harmonic transition-state theory on r2SCAN+rVV10//rev-vdW-DF2 gives H–N bond cleavage in adsorbed NH on Ru(101̄5), leaving H* and N* (remark: the same calculation in rev-vdW-DF2 missed its lab check on barriers) a log10 of the forward rate constant in s⁻¹ at 200 °C of 3.2, a log10 of the forward rate constant in s⁻¹ at 300 °C of 4.9, a log10 of the forward rate constant in s⁻¹ at 400 °C of 6.2 and a log10 of the site-normalized backward rate constant in s⁻¹ at unit coverages, 300 °C of 0.9.